Simulation summary

Crystal & Symmetry & Method & Result \\
\hline
hexagonal InZrS$_2$ & No. 187 & r2SCAN & enthalpy of formation -1.3 eV per atom \\
tetragonal VSiP & No. 129 & r2SCAN & volume 13 Å³/atom \\
AuBe5-type ZrCu$_5$ & - & r²SCAN, for the best-conducting or the mean polarisation & lowest plasmon energy for the most conductive or the average polarisation 9.95 eV \\
tetragonal LiCuTi$_2$O$_3$ & No. 123 & r2SCAN & volume 10 Å³/atom \\